Computed values

| formula | symmetry | system | functional | ΔE_f [eV per atom] |
|---|---|---|---|---|
| V (vanadium) | Pm-3n | nonmagnetic calculation | DFT (r2SCAN) | 0.04 |
| Ti5Cu3 | P4/mmm | - | DFT (r2SCAN) | -0.10 |
| BaTb2MgO5 | Pnma | - | DFT (r2SCAN) | -3.45 |
| scheelite zirconium germanate | - | - | DFT (r2SCAN) | -2.80 |
| Cu2SiS3 | Cmc21 | - | hybrid DFT (HSE06) | -0.58 |
| Mg2Ag5Sn | P4/mmm | - | DFT (r2SCAN) | -0.11 |
| Zr2Ta3Ge4 | Pnma | - | DFT (r2SCAN) | -0.68 |
| FeCoB2 | Pmn21 | - | DFT (r2SCAN) | -0.24 |
| YNbN2 | R-3m | - | DFT (r2SCAN) | -1.56 |
| Ta2NbRe | Fm-3m | - | DFT (r2SCAN) | -0.28 |
| RbFeCl4 (rubidium tetrachloroferrate(III)) | Pnma | - | r2SCAN+U+rVV10 | -1.50 |
| Ca3LaP3 | P213 | - | DFT (r2SCAN) | -1.48 |
| CaNb15C8 | Cm | - | DFT (r2SCAN) | -0.46 |
| Ti18Pt42O | C2/m | nonmagnetic calculation | DFT (r2SCAN) | -0.84 |
| Ba3In2O5Te | P4/mmm | - | hybrid DFT (HSE06) | -2.10 |
| SrAu5In | I-4m2 | - | r2SCAN+rVV10 | -0.47 |
| Cu2ZnGeTeSe3 | P1 | - | r2SCAN+rVV10 | -0.36 |
| Ti3InN | Pm-3m | - | DFT (r2SCAN) | -0.98 |
| Mg2InN | P63/mmc | - | hybrid DFT (HSE06) | -0.47 |
| BaPdP2O7 | P-1 | - | DFT (r2SCAN) | -2.27 |
| TiOF (titanium(III) oxyfluoride) | P4/mmm | - | DFT (r2SCAN) | -3.38 |
| Mg2HgS3 | Cmc21 | - | r2SCAN+rVV10 | -1.17 |
| ZnWN2 | P63mc | - | HSE06+D3 | -0.37 |
| Cu16NiGa15Se24S8 | P1 | - | DFT (r2SCAN) | -0.58 |
| Ca8Y | I4/mmm | - | DFT-PBEsol | 0.06 |
| SbAsO4 | P21/m | - | r2SCAN+rVV10 | -1.41 |
| Ni2InSbO6 | R3 | - | r2SCAN+rVV10 | -1.55 |
| B20 chromium monogermanide | - | - | DFT-PBEsol | -0.05 |
| CaNb2O4 | Pbcm | - | r2SCAN+rVV10 | -2.99 |
| Mn5Si3O12 | I41/a | - | r2SCAN+U | -2.51 |
| CaGe3 | I4/mmm | - | DFT (r2SCAN) | -0.26 |
| Ta3W13 | Amm2 | - | DFT (r2SCAN) | -0.07 |